amorphous SiO2 with 4.1 OH/nm², reaction O-H* + SiMe3(NMe2) → O-SiMe2(NMe2)* + CH4 (first ligand exchange), 1.45 nm² cell by ωB97M-V//r2SCAN+rVV10 (remark: r2SCAN+rVV10 missed its lab check on barriers; a higher saddle may lie on the way; a lower path may exist; one patch of a glass that a learned potential made) => activation energy with respect to the adsorbed reactant 1.84 eV, apparent activation energy (TS relative to the separated reactants) 0.77 eV, reverse activation energy from the adsorbed products 2.88 eV, overall reaction barrier, maximum energy rise from any state to a subsequent state, including product desorption 1.84 eV
H-terminated Si(110) (one H per surface Si atom), etch step (*Si)(*SiH)2SiH + CF3(g) → (*Si)(*SiH)2Si• + CHF3(g) (CF3• taking H), 1.25 nm² cell by HSE06-D3(BJ)//r2SCAN+rVV10 with a CCSD(T) cluster correction (remark: this method missed its lab check on barriers; semilocal DFT tends to lower or remove radicals' barriers) => reaction barrier measured from the adsorbed initial state 0.16 eV, E(TS) − E(separated reactants) 0.03 eV, reverse activation energy relative to the adsorbed products 1.46 eV, effective barrier (largest energy rise from an earlier to a later state along the pathway, including desorption) 0.16 eV